C interstitial near the Al₂O₃/4H-SiC(0001) interface, 0.7 Å into the amorphous Al2O3 from interface 1, the Si face, (0001), of 4H-SiC against Al2O3, bonded to 1 C + 3 Si at charge +2, bonded to 4 Si at charge -2 | hybrid DFT (HSE06) (remark: one site in one model; its depth differs with its charge) | total spin magnetic moment (q = +1): 1 μ_B | minimum bond length at the C atom (C–C bond), charge state +1: 1.531 angstrom | IAO-based partial atomic charge on C at total charge +1: -0.78 e | largest local magnetic moment by Hirshfeld analysis, on C, charge state +1: 0.37 μ_B
N dangling bond (backed by three Ga) with added OH near the interface of Al2O3 on GaN(0001), distance from interface 2 1.3 Å, within GaN, (0001̄) N-face in contact with Al₂O₃ | hybrid DFT (HSE06) (remark: one site in one model; its depth differs with its charge) | total spin magnetic moment (q = 0): 0.00 μ_B
C on O's site with added H near the interface of amorphous HfO2 on amorphous InGaZnO4, 0.9 Å into the amorphous InGaZnO4 from interface 1 | hybrid DFT (HSE06) (remark: one site in one model) | total spin magnetic moment (q = -1): 0.00 μ_B
Ga on As's site near the interface of pseudomorphic Al0.25Ga0.75As on GaAs(001), 0.9 Å into the GaAs from interface 1, at a site bonded to 4 Ga | hybrid DFT (HSE06) (remark: one site in one model) | total spin magnetic moment (q = -1): 1 μ_B | minimum bond length at the Ga atom (Ga–Ga bond), charge state -1: 2.381 angstrom | IAO-based partial atomic charge on Ga at total charge -1: -0.28 e | largest local magnetic moment by Hirshfeld analysis, on Ga, charge state -1: 0.22 μ_B
near-interface Si dangling bond (three N neighbours) with an extra F, Si₃N₄ on polar-face GaN, 5.1 Å inside the a-Si₃N₄ layer, measured from interface 2 with the N-face (0001̄) of GaN | hybrid DFT (HSE06) (remark: one site in one model) | total spin magnetic moment (q = 0): 0.00 μ_B | d_min of the F atom (bond to Si, q = 0): 1.580 angstrom | IAO-based partial atomic charge on F at total charge 0: -0.52 e
O vacancy plus N close to the interface between orthorhombic-phase Hf₀.₅Zr₀.₅O₂(100) and amorphous Al₂O₃, at a depth of 0.0 Å in amorphous Al₂O₃ from interface 1 | hybrid DFT (HSE06) (remark: one site in one model) | total spin magnetic moment (q = 0): 1 μ_B | d_min of the N atom (bond to Al, q = 0): 2.040 angstrom | IAO-based partial atomic charge on N at total charge 0: -0.72 e | largest local magnetic moment by Hirshfeld analysis, on N, charge state 0: 0.70 μ_B
a Mo vacancy near the interface of amorphous HfO2 on monolayer MoS2, 3.0 Å into the monolayer MoS2 from interface 1, at a site bonded to 6 S | HSE06+D3(BJ) (remark: one site in one model; the carrier is trapped on other atoms nearby) | total spin magnetic moment (q = -3): 1 μ_B | smallest S-S interatomic distance across the vacant site (charge state -3): 2.02 angstrom | largest local magnetic moment by Hirshfeld analysis, on Mo, charge state -3: 0.31 μ_B
normal As-As bond with 2 extra H atoms near the Al₂O₃/In₀.₅Ga₀.₅As(001) interface with As termination, 1.2 Å deep in In₀.₅Ga₀.₅As, measured from interface 2, its As-terminated (001) bottom face adjoining Al₂O₃ | hybrid DFT (HSE06) (remark: one site in one model) | total spin magnetic moment (q = +1): 1 μ_B | largest local magnetic moment by Hirshfeld analysis, on As, charge state +1: 0.69 μ_B